First-principles data

Calculations on MgCd4S5 (P3m1, no. 156) with r²SCAN yield a net magnetic moment of 0.00 μB per atom.
With HSE06 with spin-orbit coupling where it matters, averaged at 300 K, over all directions, we obtain for TmAgTe2 (P-421m, no. 113) (remark: without spin-orbit coupling) a mean hole mass in HSE06 of 0.39 mₑ.
With the study of a defect (r²SCAN, against HSE06's band edges), we obtain for Zn at an interstitial site (Zn_i) in rhombohedral perovskite LaAlO3 a defect's formation energy in mid-gap, under the growth that favours it of 5.75 eV and an interstitial's formation energy in mid-gap, from its element of 5.75 eV.
Calculations on MgTi3(221) (Pm-3m, no. 221) with r²SCAN yield a work function of 3.64 eV.
Calculations on BaMg5Ga2(010) (Immm, no. 71) with r²SCAN yield a surface energy of 0.73 J/m².
Calculations on Ru2O5 (C2/c, no. 15) with r²SCAN yield a largest atomic moment of 0.96 μB, a magnetisation of 0.00 T, a size of the spin polarisation at Fermi level of 0.00 % and a lead of parallel spins over the best other order of -105 meV per magnetic atom.
Calculations on Hf2BeAl3 (R-3m, no. 166) with r²SCAN yield a net magnetic moment of 0.00 μB per atom.
Calculations on scheelite-type PbWO4 (I41/a) with the RPA on formation and cohesion (on r²SCAN's orbitals) yield a formation energy by the RPA of -2.00 eV per atom and a cohesive energy by the RPA of 5.54 eV per atom. In the lab, it shows a formation enthalpy of -1122 kJ/mol (298 K).